Computed values

## ZrWTi2O8 [Pmmm, orthorhombic]
DFT-LDA results
remark: doubtful: it includes the strain energy of another functional's geometry
formation energy: -3.14 eV/atom

## Cs2Fe4GeO9 [C2, monoclinic]
PBE+U results
formation energy: -1.77 eV/atom

## TaMo2CN2 [Cm, monoclinic]
PET-OMat-S (machine-learned potential) results
formation energy: -0.59 eV/atom

## InAl2 [P-3m1]
GGA-PBEsol results
formation energy: 0.14 eV/atom

## Na2YSe2F [Cmmm, orthorhombic]
r2SCAN meta-GGA results
formation energy: -2.16 eV/atom

## GaAlNAs [P3m1]
PET-OMat-S (machine-learned potential) results
formation energy: -0.34 eV/atom

## Eu4PdGe12 [I4/mmm, tetragonal]
PBE+U results
formation energy: -0.34 eV/atom

## Ca4BiI5 [I4/mmm, tetragonal]
PBE+D3(BJ) results
formation energy: -1.59 eV/atom

## Cd2HgF6 [C2/m, monoclinic]
SevenNet-0+D3(BJ) (machine-learned potential) results
formation energy: -1.92 eV/atom

## GaIn2N2As [P3m1, trigonal]
MACE-MPA-0 (machine-learned potential) results
formation energy: -0.04 eV/atom

## BaSrF4 [R-3m, rhombohedral]
r2SCAN meta-GGA results
remark: doubtful: it includes the strain energy of another functional's geometry
formation energy: -4.16 eV/atom

## TaWAl10 [P312]
rSCAN results
formation energy: -0.19 eV/atom

## PbTiO2Se [P4/mmm]
r2SCAN meta-GGA results
formation energy: -1.80 eV/atom

## MoReS4 [Cm, monoclinic]
DFT-LDA results
remark: doubtful: it includes the strain energy of another functional's geometry
formation energy: -0.79 eV/atom

## cubic lead(II) zirconate
r2SCAN meta-GGA results
formation energy: -2.71 eV/atom

## MnFe2Si [Fm-3m]
MACE-MPA-0 (machine-learned potential) results
formation energy: -0.34 eV/atom

## Sn2SSe [R-3m, rhombohedral]
PW91 results
formation energy: -0.50 eV/atom

## titanium monoaluminide [Pnma, orthorhombic]
PET-OMAD-S (machine-learned potential) results
formation energy: -0.37 eV/atom
measured: TiAl (P4/mmm): formation enthalpy -75 kJ/mol, or -0.389 eV/atom (298 K)

## Ba3In2O3S3 [Imm2, orthorhombic]
GGA-PBEsol results
formation energy: -1.73 eV/atom

## 1T-SnSSe
optB88-vdW results
formation energy: -0.37 eV/atom

## Ni3AgIn2 [I4mm, tetragonal]
GGA-PBE results
remark: doubtful: it includes the strain energy of another functional's geometry
formation energy: 0.06 eV/atom

## Pt4GeSi3 [Pm, monoclinic]
GGA-PBE results
formation energy: -0.61 eV/atom

## iron digermanide [Fmmm, orthorhombic]
PET-OMat-S (machine-learned potential) results
formation energy: -0.06 eV/atom

## PtMn3O7 [P2_1/m, monoclinic]
PBE+U results
formation energy: -1.42 eV/atom

## K4PCl [P-6m2, hexagonal]
GGA-PBEsol results
formation energy: -0.73 eV/atom

## SnSb2O6 [R3, rhombohedral], R3 order with 45% unlike pairs
r2SCAN meta-GGA results
formation energy: -1.33 eV/atom

## Na2HOI [Pnma, orthorhombic]
GGA-PBEsol results
formation energy: -1.36 eV/atom

## TaSbS5 [I4mm, tetragonal]
LAK results
remark: doubtful: it includes the strain energy of another functional's geometry
formation energy: -0.26 eV/atom

## MoC2 [P6_222, hexagonal]
DFT-LDA results
remark: doubtful: it includes the strain energy of another functional's geometry
formation energy: 1.16 eV/atom

## HfWV2S8 [P2/m, monoclinic]
DFT-LDA results
formation energy: -1.00 eV/atom

## GaAl5N6 [P3m1, trigonal]
SevenNet-0 (machine-learned potential) results
formation energy: -1.29 eV/atom

## LaScRu2O6 [R3, rhombohedral]
GGA-PBE results
formation energy: -2.09 eV/atom